Within DFT (PBEsol), SrCo2ZrO6 (P4/mmm) (at 3 GPa) is found to have a change in volume of -1.316 %.
MoSSe (P-6m2, #187) (pressure: 1 GPa) was studied in PBE+D3(BJ), where its change in volume equals -1.824 %.
In<sub>2</sub>PSb (P3m1, #156) (pressure: 4 GPa) was studied in DFT-LDA, where its change in volume equals -6.054 %.
HfZr<sub>3</sub>O<sub>8</sub> (I-42m, #121) (pressure: 12 GPa) was studied in DFT (PBEsol), where its change in volume equals -5.352 %.
Y<sub>2</sub>MnFeO<sub>6</sub> (P-6m2, #187) (pressure: 4 GPa) was studied in DFT (PBEsol) (remark: not the ground state), where its change in volume equals -2.287 %.
Within DFT (PBE), LaTiO2S (P4/mmm) (at 4 GPa) is found to have a change in volume of -2.885 %.
Within DFT (PBE), 2H-aluminum nitride (pressure: 3 GPa) is found to have a change in volume of -1.498 %.
Within DFT (PBEsol), TaNbC2 (R-3m) (at 6 GPa) is found to have a change in volume of -1.730 %.
trigonal selenium (P3<sub>2</sub>21, #154) (pressure: 1 GPa) was studied in PBE+D3(BJ), where its change in volume equals -3.696 %.
Within DFT (PBEsol), CaPbTi<sub>2</sub>O<sub>6</sub> (P4/mmm, #123) (pressure: 2 GPa) is found to have a change in volume of -1.018 %.
Sn<sub>5</sub>C<sub>4</sub>Ge (R3m, #160) (pressure: 5 GPa) was studied in DFT (PBEsol), where its change in volume equals -5.417 %.
HfZrCl<sub>6</sub> (P312, #149) (pressure: 3 GPa) was studied in PBE+D3(BJ), where its change in volume equals -8.968 %.